| Crystal | Space group | Functional | TO phonon at Γ [cm⁻¹] | lab value |
|---|---|---|---|---|
| zincblende gallium(III) antimonide | F-43m, #216 | vdW-DF3-opt2 | 213 | zone-centre TO phonon 231 cm⁻¹ (zincblende, 4 K) |